First-principles data

Pb5SSe2Te2 (space group I4mm); HSE12; calculated minimum direct energy gap 1.015 eV
PtN2O2 (space group R-3m); CAM-B3LYP+SOC; calculated minimum direct energy gap 7.232 eV
CdInAlTe4 (space group I-4), in the ZnInAlTe4 lattice; DFT (r2SCAN); calculated minimum direct energy gap 1.747 eV
ordered PbZn2S2.5Se0.5 (space group R3m), in the Hg2Zn4S5Se lattice; hybrid DFT (HSE06); calculated minimum direct energy gap 1.556 eV